Calculated properties

1. HF attack on a SiF3-OSiH3 cluster representing SiO2 with Si–O bond rupture in aqueous medium, no further explicit waters, etchant at 1 mol/L, associative path: ωB97M-V/SMD//B3LYP-D4 (remark: this method missed its lab check) electronic energy of the reactant complex relative to the separated reactants -13.7 kJ/mol, electronic energy of the first transition state relative to the separated reactants (Si-F forms and H transfer) 69.1 kJ/mol, electronic energy of the intermediate relative to the separated reactants (adduct) -28.5 kJ/mol, electronic energy of the product complex relative to the separated reactants -14.2 kJ/mol
2. GeF3-NHGe(OH)3 + H3O⁺ acid hydrolysis reaction (aq, Ge–N cleavage, cluster model of oxidized Ge nitride surface), 3 further explicit waters, etchant at 1 mol/L, associative path: ωB97M-V/SMD//B3LYP-D4 (remark: this method missed its lab check; probably too high, as the hydronium must stay beside the bond) electronic energy of the reactant complex relative to the separated reactants -39.4 kJ/mol, electronic energy of the first transition state relative to the separated reactants (Ge-O forms) -40.9 kJ/mol, electronic energy of the first intermediate relative to the separated reactants (adduct) -66.9 kJ/mol, electronic energy of the second transition state relative to the separated reactants (H transfer) -53.1 kJ/mol, electronic energy of the second intermediate relative to the separated reactants (adduct) -83.8 kJ/mol, electronic energy of the third transition state relative to the separated reactants (H transfer) -83.8 kJ/mol
3. H3PO4 attack on a Hf(OH)3-OHf(OH)3 cluster representing HfO2 with Hf–O bond rupture in aqueous medium, 4 further explicit waters, etchant at 1 mol/L, a path on which the metal first binds the new group: ωB97M-V/SMD//B3LYP-D4 (remark: this method missed its lab check; includes the metal's uptake of water; the metal may hold too few waters; forms with a further bridge, which can be much lower, were left out) electronic energy of the reactant complex relative to the separated reactants -232.9 kJ/mol, electronic energy of the first transition state relative to the separated reactants (Hf-O forms) -196.2 kJ/mol, electronic energy of the first intermediate relative to the separated reactants (with the bond whole and a new group other than water on the metal) -262.9 kJ/mol, electronic energy of the second transition state relative to the separated reactants (H transfer) -210.2 kJ/mol, electronic energy of the second intermediate relative to the separated reactants (with the bond whole and a new group other than water on the metal) -216.5 kJ/mol, electronic energy of the third transition state relative to the separated reactants (Hf-O breaks) -204.6 kJ/mol
4. cleavage of the Si–C bond in SiF3-CH2CH2SiH3 (model cluster for SiC or SiCO) by aqueous F⁻, 3 further explicit waters, etchant at 1 mol/L, associative path: ωB97M-V/SMD//B3LYP-D4 (remark: this method missed its lab check) electronic energy of the reactant complex relative to the separated reactants -24.9 kJ/mol, electronic energy of the first transition state relative to the separated reactants (Si-F forms and Si-O forms) 21.2 kJ/mol, electronic energy of the intermediate relative to the separated reactants (adduct) -62.2 kJ/mol, electronic energy of the second transition state relative to the separated reactants (Si-C breaks and H transfer) 50.1 kJ/mol, electronic energy of the product complex relative to the separated reactants -184.3 kJ/mol
5. the aqueous oxidation of the Si-Si bond of SiH(OH)-Si on an edge of a ten-atom cage cut from silicon and capped with H, as on a (100) face (a cluster model of silicon) by H2O2 with F⁻, 3 further explicit waters, etchant at 1 mol/L, its parts already together, multistep oxidation: ωB97M-V/SMD//B3LYP-D4 (remark: this method missed its lab check) electronic energy of the reactant complex relative to the separated reactants -50.8 kJ/mol, electronic energy of the first transition state relative to the separated reactants (Si-O forms and 2 H transfers) 6.0 kJ/mol, electronic energy of the intermediate relative to the separated reactants (adduct) -11.5 kJ/mol, electronic energy of the second transition state relative to the separated reactants (Si-O forms, Si-Si breaks, O-O breaks and 2 H transfers) 14.7 kJ/mol, electronic energy of the product complex relative to the separated reactants -548.3 kJ/mol
6. aqueous oxidation of the Si-Ge bond of SiH2-Ge on an edge of a ten-atom cage cut from silicon and capped with H, as on a (100) face, with Si elsewhere (a cluster model of SiGe) by H2O2, 3 further explicit waters, etchant at 1 mol/L, multistep oxidation: ωB97M-V/SMD//B3LYP-D4 (remark: this method missed its lab check) electronic energy of the reactant complex relative to the separated reactants -24.3 kJ/mol, electronic energy of the first transition state relative to the separated reactants (Si-O forms and 2 H transfers) 47.3 kJ/mol, electronic energy of the intermediate relative to the separated reactants (adduct) 45.4 kJ/mol, electronic energy of the second transition state relative to the separated reactants (Ge-O forms, Si-Ge breaks, O-O breaks and 2 H transfers) 65.7 kJ/mol, electronic energy of the product complex relative to the separated reactants -432.3 kJ/mol
7. Si–N bond cleavage by aqueous HF2⁻ in the silicon nitride cluster model Si(OH)3-NH2, 4 further explicit waters, etchant at 1 mol/L, associative path: ωB97M-V/SMD//B3LYP-D4 (remark: this method missed its lab check) electronic energy of the reactant complex relative to the separated reactants -66.2 kJ/mol, electronic energy of the first transition state relative to the separated reactants (Si-F forms) -51.9 kJ/mol, electronic energy of the intermediate relative to the separated reactants (adduct) -112.0 kJ/mol, electronic energy of the second transition state relative to the separated reactants (Si-N breaks) -91.4 kJ/mol, electronic energy of the product complex relative to the separated reactants -113.8 kJ/mol
8. Si-H oxidation in Si(SiH3)2(OH)-H by ethaneperoxoic acid with HF in water (Si cluster model), 3 further explicit waters, etchant at 1 mol/L, its parts already together, multistep oxidation: ωB97M-V/SMD//B3LYP-D4 (remark: this method missed its lab check) electronic energy of the reactant complex relative to the separated reactants -41.3 kJ/mol, electronic energy of the first transition state relative to the separated reactants (Si-O forms and H transfer) 7.8 kJ/mol, electronic energy of the first intermediate relative to the separated reactants (adduct) 6.6 kJ/mol, electronic energy of the second transition state relative to the separated reactants (4 H transfers) 9.6 kJ/mol, electronic energy of the second intermediate relative to the separated reactants (adduct) -18.0 kJ/mol, electronic energy of the third transition state relative to the separated reactants (H-O forms, Si-H breaks, O-O breaks and 3 H transfers) 52.7 kJ/mol
9. HF attack in aqueous solution that breaks the Si–Si bond of the silicon model compound Si(OH)3-Si(OH)3, 3 further explicit waters, etchant at 1 mol/L, associative path: ωB97M-V/SMD//B3LYP-D4 (remark: this method missed its lab check) electronic energy of the reactant complex relative to the separated reactants -44.9 kJ/mol, electronic energy of the first transition state relative to the separated reactants (Si-F forms) -25.1 kJ/mol, electronic energy of the first intermediate relative to the separated reactants (adduct) -37.2 kJ/mol, electronic energy of the second transition state relative to the separated reactants (Si-Si breaks) 6.3 kJ/mol, electronic energy of the second intermediate relative to the separated reactants (with the bond broken and a new group on the center) -21.3 kJ/mol, electronic energy of the third transition state relative to the separated reactants (2 H transfers) 3.1 kJ/mol
10. cleavage of the Ge–Ge bond in Ge(GeH3)(OH)2-GeH3 (Ge cluster model) by F⁻ in aqueous solution, 2 further explicit waters, etchant at 1 mol/L, associative path: ωB97M-V/SMD//B3LYP-D4 (remark: this method missed its lab check) electronic energy of the reactant complex relative to the separated reactants -50.6 kJ/mol, electronic energy of the first transition state relative to the separated reactants (Ge-F forms) -23.4 kJ/mol, electronic energy of the first intermediate relative to the separated reactants (adduct) -33.6 kJ/mol, electronic energy of the second transition state relative to the separated reactants (Ge-Ge breaks) 27.0 kJ/mol, electronic energy of the second intermediate relative to the separated reactants (with the bond broken and a new group on the center) 27.9 kJ/mol, electronic energy of the third transition state relative to the separated reactants (H transfer) 62.0 kJ/mol
11. aqueous acid attack by H3O⁺ on cluster-modeled Ga2O3 (GaCl2(H2O)-OGa(OH)2(H2O)) with hydrolytic Ga-O bond rupture, 3 further explicit waters, etchant at 1 mol/L, hydrolysis: ωB97M-V/SMD//B3LYP-D4 (remark: this method missed its lab check; includes the metal's uptake of water; the metal may hold too few waters; forms with a further bridge, which can be much lower, were left out) electronic energy of the reactant complex relative to the separated reactants -106.4 kJ/mol, electronic energy of the transition state relative to the separated reactants (Ga-O breaks) -77.0 kJ/mol, electronic energy of the product complex relative to the separated reactants -95.7 kJ/mol
12. OH⁻-induced rupture of the Si-O linkage in the Si(GeH3)3-OH cluster (a model of SiGe) in aqueous solution, 3 further explicit waters, etchant at 1 mol/L, associative path: ωB97M-V/SMD//B3LYP-D4 (remark: this method missed its lab check) electronic energy of the reactant complex relative to the separated reactants -82.4 kJ/mol, electronic energy of the first transition state relative to the separated reactants (Si-O forms and H transfer) -24.7 kJ/mol, electronic energy of the intermediate relative to the separated reactants (adduct) -69.2 kJ/mol, electronic energy of the second transition state relative to the separated reactants (Si-O breaks and H transfer) -36.1 kJ/mol, electronic energy of the product complex relative to the separated reactants -81.5 kJ/mol
13. the aqueous oxidation of the Si-C bond of Si(OSiH3)(OH)2-CH3 (a cluster model of a low-k organosilicate) by H2O2, 3 further explicit waters, etchant at 1 mol/L, multistep oxidation: ωB97M-V/SMD//B3LYP-D4 (remark: this method missed its lab check) electronic energy of the reactant complex relative to the separated reactants -45.1 kJ/mol, electronic energy of the first transition state relative to the separated reactants (Si-O forms and 2 H transfers) 42.3 kJ/mol, electronic energy of the intermediate relative to the separated reactants (adduct) 29.9 kJ/mol, electronic energy of the product complex relative to the separated reactants -379.3 kJ/mol
14. the aqueous oxidation of the Ge-Si bond of GeH3-SiH3 (a cluster model of SiGe) by H2O2 with F⁻, 3 further explicit waters, etchant at 1 mol/L, its parts already together, multistep oxidation: ωB97M-V/SMD//B3LYP-D4 (remark: this method missed its lab check) electronic energy of the reactant complex relative to the separated reactants -19.1 kJ/mol, electronic energy of the first transition state relative to the separated reactants (Si-F forms) 0.1 kJ/mol, electronic energy of the first intermediate relative to the separated reactants (with the bond whole) -6.6 kJ/mol, electronic energy of the second intermediate relative to the separated reactants (with the bond broken and nothing in its place) 6.5 kJ/mol, electronic energy of the third intermediate relative to the separated reactants (with the bond broken and nothing in its place) 4.9 kJ/mol, electronic energy of the fourth transition state relative to the separated reactants (Ge-O forms and O-O breaks) 59.2 kJ/mol
15. the aqueous cleavage of the Si-Ge bond of Si(GeH3)(OH)2-GeH3 (a cluster model of SiGe) by HF2⁻, 6 further explicit waters, etchant at 1 mol/L, associative path: ωB97M-V/SMD//B3LYP-D4 (remark: this method missed its lab check) electronic energy of the reactant complex relative to the separated reactants -35.7 kJ/mol, electronic energy of the first transition state relative to the separated reactants (Si-F forms) -11.9 kJ/mol, electronic energy of the first intermediate relative to the separated reactants (adduct) -33.2 kJ/mol, electronic energy of the second transition state relative to the separated reactants (Si-Ge breaks) -15.7 kJ/mol, electronic energy of the second intermediate relative to the separated reactants (with the bond broken and a new group on the center) -33.5 kJ/mol, electronic energy of the third transition state relative to the separated reactants (H transfer) -13.1 kJ/mol
16. In–O bond cleavage in the In silicate cluster model [In(OH)3-OSi(OH)3]⁻ by HF2⁻ in aqueous solution, 3 further explicit waters, etchant at 1 mol/L, a path on which the metal first binds the new group: ωB97M-V/SMD//B3LYP-D4 (remark: this method missed its lab check; continuum solvation is poor at so high a charge; includes the metal's uptake of water; the metal may hold too few waters; forms with a further bridge, which can be much lower, were left out) electronic energy of the reactant complex relative to the separated reactants -111.5 kJ/mol, electronic energy of the first intermediate relative to the separated reactants (with the bond whole and a new group other than water on the metal) -115.0 kJ/mol, electronic energy of the third transition state relative to the separated reactants (In-O breaks and 2 H transfers) -71.1 kJ/mol
17. Si-O bond-breaking step in wet etching of low-k SiCOH (modeled by the Si(CH3)(OH)2-OSiH3 cluster) by H3PO4 in water, 4 further explicit waters, etchant at 1 mol/L, associative path: ωB97M-V/SMD//B3LYP-D4 (remark: this method missed its lab check) electronic energy of the reactant complex relative to the separated reactants -48.2 kJ/mol, electronic energy of the first transition state relative to the separated reactants (Si-O forms) 0.0 kJ/mol, electronic energy of the intermediate relative to the separated reactants (adduct) -7.2 kJ/mol, electronic energy of the second transition state relative to the separated reactants (Si-O breaks and H transfer) 17.3 kJ/mol, electronic energy of the product complex relative to the separated reactants -38.3 kJ/mol
18. Si–C scission (cluster: Si(OH)F2-CH3, model for: low-k SiCOH, etchant: aq. HF with H3O⁺), 3 further explicit waters, etchant at 1 mol/L, its parts already together, associative path: ωB97M-V/SMD//B3LYP-D4 (remark: this method missed its lab check) electronic energy of the reactant complex relative to the separated reactants -31.9 kJ/mol, electronic energy of the first transition state relative to the separated reactants (Si-F forms and H transfer) -11.0 kJ/mol, electronic energy of the intermediate relative to the separated reactants (adduct) -28.2 kJ/mol, electronic energy of the second transition state relative to the separated reactants (Si-O forms, Si-C breaks and H transfer) 83.6 kJ/mol, electronic energy of the product complex relative to the separated reactants -112.5 kJ/mol
19. OH⁻-induced Ge-H bond rupture in the GeH(SiH3)2-H cluster of SiGe, with N(CH3)4⁺, in water, 3 further explicit waters, etchant at 1 mol/L, its parts already together, direct path with no adduct: ωB97M-V/SMD//B3LYP-D4 (remark: this method missed its lab check) electronic energy of the reactant complex relative to the separated reactants -29.6 kJ/mol, electronic energy of the intermediate relative to the separated reactants (with the bond broken and a new group on the center) 55.2 kJ/mol, electronic energy of the second transition state relative to the separated reactants (H transfer) 72.8 kJ/mol, electronic energy of the product complex relative to the separated reactants -10.7 kJ/mol
20. the aqueous cleavage of the Ge-Cl bond of Ge(OH)3-Cl by HCl, 3 further explicit waters, etchant at 1 mol/L, its parts already together, associative path: ωB97M-V/SMD//B3LYP-D4 (remark: this method missed its lab check) electronic energy of the reactant complex relative to the separated reactants -49.6 kJ/mol, electronic energy of the first transition state relative to the separated reactants (Ge-Cl forms) -45.0 kJ/mol, electronic energy of the intermediate relative to the separated reactants (adduct) -39.4 kJ/mol, electronic energy of the second transition state relative to the separated reactants (Ge-Cl breaks) -45.8 kJ/mol, electronic energy of the product complex relative to the separated reactants -49.6 kJ/mol
21. HF attack on a Ti(OH)3-OTi(OH)3 cluster representing TiO2 with Ti–O bond rupture in aqueous medium, no further explicit waters, etchant at 1 mol/L, a path on which the metal first binds the new group: ωB97M-V/SMD//B3LYP-D4 (remark: this method missed its lab check; includes the metal's uptake of water; the metal may hold too few waters; forms with a further bridge, which can be much lower, were left out) electronic energy of the reactant complex relative to the separated reactants -42.7 kJ/mol, electronic energy of the first transition state relative to the separated reactants (Ti-F forms and H transfer) -36.9 kJ/mol, electronic energy of the first intermediate relative to the separated reactants (with the bond whole and a new group other than water on the metal) -95.6 kJ/mol, electronic energy of the second transition state relative to the separated reactants (2 H transfers) -23.0 kJ/mol, electronic energy of the second intermediate relative to the separated reactants (with the bond whole and a new group other than water on the metal) -63.6 kJ/mol, electronic energy of the third transition state relative to the separated reactants (Ti-O breaks) -49.4 kJ/mol
22. aqueous reaction Si(OH)3-CH3 + H2O (Si–C cleavage, low-k organosilicate cluster model), 2 further explicit waters, in pure water, direct path with no adduct: ωB97M-V/SMD//B3LYP-D4 (remark: this method missed its lab check) electronic energy of the reactant complex relative to the separated reactants -43.6 kJ/mol, electronic energy of the transition state relative to the separated reactants (Si-O forms, Si-C breaks and 3 H transfers) 156.8 kJ/mol, electronic energy of the product complex relative to the separated reactants -121.6 kJ/mol
23. silicon nitride wet-etch step in which two HF molecules cleave the Si-N bond of the model cluster Si(NHSiH3)F2-NHSiH3 in water, 3 further explicit waters, etchant at 1 mol/L, its parts already together, associative path: ωB97M-V/SMD//B3LYP-D4 (remark: this method missed its lab check) electronic energy of the reactant complex relative to the separated reactants -24.1 kJ/mol, electronic energy of the first transition state relative to the separated reactants (Si-F forms and H transfer) -15.9 kJ/mol, electronic energy of the first intermediate relative to the separated reactants (adduct) -55.2 kJ/mol, electronic energy of the second transition state relative to the separated reactants (H transfer) -48.9 kJ/mol, electronic energy of the second intermediate relative to the separated reactants (adduct) -78.4 kJ/mol, electronic energy of the third transition state relative to the separated reactants (H transfer) -55.2 kJ/mol
24. the aqueous oxidation of the Ge-Si bond of Ge(OH)-Si at a corner of a ten-atom cage cut from silicon and capped with H, as on a (111) face, with Si elsewhere (a cluster model of SiGe) by HO2⁻, 3 further explicit waters, etchant at 1 mol/L, multistep oxidation: ωB97M-V/SMD//B3LYP-D4 (remark: this method missed its lab check) electronic energy of the reactant complex relative to the separated reactants -48.1 kJ/mol, electronic energy of the first transition state relative to the separated reactants (Si-O forms) -30.7 kJ/mol, electronic energy of the intermediate relative to the separated reactants (with the bond whole) -68.3 kJ/mol, electronic energy of the second transition state relative to the separated reactants (Ge-O forms, Ge-Si breaks and O-O breaks) -36.6 kJ/mol, electronic energy of the product complex relative to the separated reactants -478.0 kJ/mol
25. the aqueous cleavage of the Ti-N bond of Ti(NH2)3-NHTi(NH2)3 (a cluster model of a nitrogen-rich nitride of Ti) by H3PO4, 3 further explicit waters, etchant at 1 mol/L, a path on which the metal first binds the new group: ωB97M-V/SMD//B3LYP-D4 (remark: this method missed its lab check; includes the metal's uptake of water; the metal may hold too few waters; forms with a further bridge, which can be much lower, were left out) electronic energy of the reactant complex relative to the separated reactants -586.4 kJ/mol, electronic energy of the first transition state relative to the separated reactants (Ti-O forms) -576.9 kJ/mol, electronic energy of the intermediate relative to the separated reactants (with the bond whole and a new group other than water on the metal) -642.9 kJ/mol, electronic energy of the second transition state relative to the separated reactants (Ti-O forms and Ti-N breaks) -581.3 kJ/mol
26. H3PO4-mediated Si–N bond breaking with H3O⁺ participation in the Si(NH2)(OH)2-N(SiH3)2 cluster model of SiN_x in aqueous media, 3 further explicit waters, etchant at 1 mol/L, its parts already together, associative path: ωB97M-V/SMD//B3LYP-D4 (remark: this method missed its lab check) electronic energy of the reactant complex relative to the separated reactants -93.8 kJ/mol, electronic energy of the first transition state relative to the separated reactants (Si-O forms) -89.7 kJ/mol, electronic energy of the first intermediate relative to the separated reactants (adduct) -105.9 kJ/mol, electronic energy of the second transition state relative to the separated reactants (2 H transfers) -64.1 kJ/mol, electronic energy of the second intermediate relative to the separated reactants (adduct) -117.1 kJ/mol, electronic energy of the third transition state relative to the separated reactants (Si-N breaks) -99.6 kJ/mol
27. Si–C scission (cluster: Si(CH3)(OH)2-CH3, model for: low-k SiCOH, etchant: aq. F⁻), 3 further explicit waters, etchant at 1 mol/L, associative path: ωB97M-V/SMD//B3LYP-D4 (remark: this method missed its lab check) electronic energy of the reactant complex relative to the separated reactants -49.0 kJ/mol, electronic energy of the first transition state relative to the separated reactants (Si-F forms) -0.2 kJ/mol, electronic energy of the intermediate relative to the separated reactants (adduct) -8.9 kJ/mol, electronic energy of the second transition state relative to the separated reactants (Si-C breaks and H transfer) 106.8 kJ/mol, electronic energy of the product complex relative to the separated reactants -120.0 kJ/mol
28. wet-etch reaction in which aqueous HF2⁻ breaks the Ge-Ge bond of germanium modeled as a GeH2(GeH3)-GeH3 cluster, 4 further explicit waters, etchant at 1 mol/L, direct path with no adduct: ωB97M-V/SMD//B3LYP-D4 (remark: this method missed its lab check) electronic energy of the reactant complex relative to the separated reactants -25.2 kJ/mol, electronic energy of the intermediate relative to the separated reactants (with the bond broken and a new group on the center) 96.7 kJ/mol
29. Si–O bond cleavage in Si(OH)F2-OSi(OH)3 (SiO2 cluster model) by OH⁻ and N(CH3)4⁺ in aqueous solution, 3 further explicit waters, etchant at 1 mol/L, its parts already together, associative path: ωB97M-V/SMD//B3LYP-D4 (remark: this method missed its lab check) electronic energy of the reactant complex relative to the separated reactants -136.5 kJ/mol, electronic energy of the first transition state relative to the separated reactants (Si-O forms) -100.6 kJ/mol, electronic energy of the first intermediate relative to the separated reactants (adduct) -103.4 kJ/mol, electronic energy of the second transition state relative to the separated reactants (2 H transfers) -87.5 kJ/mol, electronic energy of the second intermediate relative to the separated reactants (adduct) -169.0 kJ/mol, electronic energy of the third transition state relative to the separated reactants (Si-O breaks) -93.9 kJ/mol
30. breaking of the Al-N bond in a cluster model of AlN, AlCl2(H2O)-NHAl(OH)2(H2O), by HF with H3O⁺ participation in the aqueous phase, 3 further explicit waters, etchant at 1 mol/L, its parts already together, a path on which the metal first binds the new group: ωB97M-V/SMD//B3LYP-D4 (remark: this method missed its lab check; includes the metal's uptake of water; the metal may hold too few waters; forms with a further bridge, which can be much lower, were left out) electronic energy of the reactant complex relative to the separated reactants -158.6 kJ/mol, electronic energy of the first transition state relative to the separated reactants (Al-F forms) -130.4 kJ/mol, electronic energy of the intermediate relative to the separated reactants (with the bond whole and a new group other than water on the metal) -184.0 kJ/mol, electronic energy of the second transition state relative to the separated reactants (Al-N breaks) -114.3 kJ/mol, electronic energy of the product complex relative to the separated reactants -232.1 kJ/mol
31. the aqueous oxidation of the Si-H bond of SiF3-H by H2O2 with F⁻, 3 further explicit waters, etchant at 1 mol/L, its parts already together, multistep oxidation: ωB97M-V/SMD//B3LYP-D4 (remark: this method missed its lab check) electronic energy of the reactant complex relative to the separated reactants -27.5 kJ/mol, electronic energy of the first intermediate relative to the separated reactants (adduct) -36.6 kJ/mol, electronic energy of the second transition state relative to the separated reactants (Si-O forms and H transfer) -23.0 kJ/mol, electronic energy of the second intermediate relative to the separated reactants (adduct) -55.4 kJ/mol, electronic energy of the third transition state relative to the separated reactants (Si-O breaks) -32.8 kJ/mol, electronic energy of the third intermediate relative to the separated reactants (adduct) -53.2 kJ/mol
32. hydrolytic cleavage of the silicon–oxygen bond of the SiO2 model compound Si(OSiH3)(OH)2-OSiH3 by H2O in an aqueous medium, 4 further explicit waters, in pure water, associative path: ωB97M-V/SMD//B3LYP-D4 (remark: this method missed its lab check) electronic energy of the reactant complex relative to the separated reactants -48.9 kJ/mol, electronic energy of the first transition state relative to the separated reactants (Si-O forms) -14.1 kJ/mol, electronic energy of the first intermediate relative to the separated reactants (adduct) -16.7 kJ/mol, electronic energy of the second transition state relative to the separated reactants (2 H transfers) 9.9 kJ/mol, electronic energy of the second intermediate relative to the separated reactants (adduct) -1.4 kJ/mol, electronic energy of the third transition state relative to the separated reactants (H transfer) 5.3 kJ/mol